Simulation summary

[r²SCAN] Zr2TiNb3 (space group P-6m2) (remark: doubtful: the cell and its end members may not have kept one structure): energy relative to the composition-weighted average of ZrTi2 and ZrNb2 in their P-6m2 forms = 20.45 meV/atom